bare TiN(100), MoOCl4 adsorbed on a full inhibitor layer of butanal (bound by butanal → C4H7O* + ½ H2; 5.6 per nm²), 1.78 nm² cell; transition-state theory on r2SCAN+rVV10 (remark: not checked against measurements; each molecule is taken to wait as the bound ion; the adsorbed precursor is ionized, so this holds only at about one per cell; with estimated vibrations); Arrhenius activation energy Ea,des for desorption of the intact molecule, T = 400 °C 1.56 eV; log10 of the desorption prefactor of the molecularly adsorbed species in s⁻¹ at 400 °C 16.6; log10(k_des/s⁻¹) for molecular desorption at 250 °C 1.5; log10(k_des/s⁻¹) for molecular desorption at 400 °C 4.9; log10(k_des/s⁻¹) for molecular desorption at 550 °C 7.0
bare (110) face of tungsten, tetrakis(dimethylamido)hafnium adsorbed on a full inhibitor layer of trichloro(propyl)silane (bound by Si(nPr)Cl3 → SiC3H7* + 3 Cl*; 1.3 per nm²), 1.48 nm² cell; transition-state theory on optB88-vdW//r2SCAN+rVV10 (remark: not checked against measurements; the inhibitors move aside, over an unknown barrier; with estimated vibrations); Arrhenius activation energy Ea,des for desorption of the intact molecule, T = 250 °C 1.52 eV; log10(k_des/s⁻¹) for molecular desorption at 150 °C 5.5; log10(k_des/s⁻¹) for molecular desorption at 250 °C 9.0; log10(k_des/s⁻¹) for molecular desorption at 350 °C 11.4
Si3N4 (amorphous, 4.3 F and 4.3 NH per nm² of surface), tricarbonyl(trimethylenemethane)ruthenium adsorbed, 1.16 nm² cell; transition-state theory on optB88-vdW//r2SCAN+rVV10 (remark: not checked against measurements; one patch of a glass that a learned potential made; the slab has a lower form); Arrhenius activation energy Ea,des for desorption of the intact molecule, T = 250 °C 0.70 eV; log10(k_des/s⁻¹) for molecular desorption at 150 °C 8.7; log10(k_des/s⁻¹) for molecular desorption at 250 °C 10.3; log10(k_des/s⁻¹) for molecular desorption at 350 °C 11.4; log10(k_des/s⁻¹) for molecular desorption at 450 °C 12.1
bare (110) face of molybdenum, MoOF4 adsorbed on a full inhibitor layer of (dimethylamino)trimethylsilane (bound by SiMe3(NMe2) → SiC5H14N* + ½ H2; 2.0 per nm²), 1.54 nm² cell; transition-state theory on optB88-vdW//r2SCAN+rVV10 (remark: not checked against measurements; the inhibitors move aside, over an unknown barrier; with estimated vibrations); Arrhenius activation energy Ea,des for desorption of the intact molecule, T = 400 °C 3.05 eV; log10(k_des/s⁻¹) for molecular desorption at 250 °C -12.2; log10(k_des/s⁻¹) for molecular desorption at 400 °C -5.6; log10(k_des/s⁻¹) for molecular desorption at 550 °C -1.5
amorphous SiO2 surface with an OH density of 4.1 nm⁻², bis(cyclopentadienyl)cobalt adsorbed on a full inhibitor layer of acetic acid (bound by AcOH + OH* → C2H3O2* + H2O; 3.4 per nm²), less one molecule per cell,, 1.45 nm² cell; transition-state theory on HSE06-D3(BJ)//r2SCAN+rVV10 (remark: not checked against measurements; one patch of a glass that a learned potential made; the slab has a lower form; with estimated vibrations); Arrhenius activation energy Ea,des for desorption of the intact molecule, T = 250 °C 0.56 eV; log10(k_des/s⁻¹) for molecular desorption at 150 °C 9.5; log10(k_des/s⁻¹) for molecular desorption at 250 °C 10.8; log10(k_des/s⁻¹) for molecular desorption at 350 °C 11.6
bare (111) face of copper, HfCl4 adsorbed on a full inhibitor layer of methanethiol (bound by MeSH → CH3S* + ½ H2; 6.1 per nm²), 1.48 nm² cell; transition-state theory on r2SCAN+rVV10 (remark: not checked against measurements; the inhibitors move aside, over an unknown barrier; with estimated vibrations); Arrhenius activation energy Ea,des for desorption of the intact molecule, T = 250 °C 0.96 eV; log10 of the desorption prefactor of the molecularly adsorbed species in s⁻¹ at 250 °C 16.8; log10(k_des/s⁻¹) for molecular desorption at 150 °C 5.3; log10(k_des/s⁻¹) for molecular desorption at 250 °C 7.5; log10(k_des/s⁻¹) for molecular desorption at 350 °C 9.0
bare (0001) face of ruthenium, (diisopropylamino)silane adsorbed on a full inhibitor layer of aniline (bound by aniline → C6H6N* + ½ H2; 1.9 per nm²), 1.57 nm² cell; transition-state theory on optB88-vdW//r2SCAN+rVV10 (remark: not checked against measurements; with estimated vibrations); Arrhenius activation energy Ea,des for desorption of the intact molecule, T = 250 °C 2.69 eV; log10(k_des/s⁻¹) for molecular desorption at 150 °C -14.1; log10(k_des/s⁻¹) for molecular desorption at 250 °C -7.9; log10(k_des/s⁻¹) for molecular desorption at 350 °C -3.8
amorphous Al2O3 surface with 7.2 F atoms per nm², MoO2Cl2 adsorbed on a full inhibitor layer of aniline (bound by aniline → aniline*; 0.9 per nm²), 1.11 nm² cell; transition-state theory on r2SCAN+rVV10 (remark: not checked against measurements; one patch of a glass that a learned potential made; the slab has a lower form; with estimated vibrations); Arrhenius activation energy Ea,des for desorption of the intact molecule, T = 400 °C 0.94 eV; log10 of the desorption prefactor of the molecularly adsorbed species in s⁻¹ at 400 °C 17.2; log10(k_des/s⁻¹) for molecular desorption at 250 °C 8.1; log10(k_des/s⁻¹) for molecular desorption at 400 °C 10.1; log10(k_des/s⁻¹) for molecular desorption at 550 °C 11.4
amorphous HfO2 surface with an OH density of 6.7 nm⁻², (cyclopentadienyl)tris(dimethylamido)hafnium adsorbed on a full inhibitor layer of benzenethiol (bound by PhSH + OH* → C6H5S* + H2O; 4.2 per nm²), less one molecule per cell,, 1.19 nm² cell; transition-state theory on optB88-vdW//r2SCAN+rVV10 (remark: not checked against measurements; one patch of a glass that a learned potential made; with estimated vibrations); Arrhenius activation energy Ea,des for desorption of the intact molecule, T = 250 °C 1.06 eV; log10(k_des/s⁻¹) for molecular desorption at 150 °C 6.4; log10(k_des/s⁻¹) for molecular desorption at 250 °C 8.9; log10(k_des/s⁻¹) for molecular desorption at 350 °C 10.5
4H-SiC(0001), with one OH on each top Si atom, MoF6 adsorbed, 0.98 nm² cell; transition-state theory on optB88-vdW//r2SCAN+rVV10 (remark: not checked against measurements; an electron probably moves on adsorption; on the hexagonally stacked one of this polytype's two terraces); Arrhenius activation energy Ea,des for desorption of the intact molecule, T = 250 °C 0.29 eV; log10(k_des/s⁻¹) for molecular desorption at 150 °C 11.3; log10(k_des/s⁻¹) for molecular desorption at 250 °C 12.0; log10(k_des/s⁻¹) for molecular desorption at 350 °C 12.4; log10(k_des/s⁻¹) for molecular desorption at 450 °C 12.7
AlN(0001), with NH2 on three in four of the top Al atoms and NH3 on the rest, Mo(C6H6)2 adsorbed, 1.00 nm² cell; transition-state theory on HSE06-D3(BJ)//r2SCAN+rVV10 (remark: not checked against measurements; a structure isn't fully relaxed; the polar slab has an unscreened field); Arrhenius activation energy Ea,des for desorption of the intact molecule, T = 250 °C 0.49 eV; log10(k_des/s⁻¹) for molecular desorption at 150 °C 10.3; log10(k_des/s⁻¹) for molecular desorption at 250 °C 11.4; log10(k_des/s⁻¹) for molecular desorption at 350 °C 12.2; log10(k_des/s⁻¹) for molecular desorption at 450 °C 12.7
m-ZrO2(-111) hydroxylated with 4.5 bridging OH nm⁻², acetylacetone (enol) adsorbed, 1.33 nm² cell; transition-state theory on optB88-vdW//r2SCAN+rVV10 (remark: not checked against measurements); Arrhenius activation energy Ea,des for desorption of the intact molecule, T = 250 °C 1.12 eV; log10(k_des/s⁻¹) for molecular desorption at 150 °C 5.1; log10(k_des/s⁻¹) for molecular desorption at 250 °C 7.7; log10(k_des/s⁻¹) for molecular desorption at 350 °C 9.4; log10(k_des/s⁻¹) for molecular desorption at 450 °C 10.6